an O vacancy with added H near the interface of amorphous ZrO2 on amorphous Al2O3, 1.8 Å into the amorphous ZrO2 from interface 1 by DFT-r2SCAN (remark: one site in one model; not checked against measurements) → hydrogen binding energy with respect to interstitial H 5.8 Å into amorphous ZrO2 (positive = bound), Fermi level at the conduction-band minimum of amorphous ZrO2 0.32 eV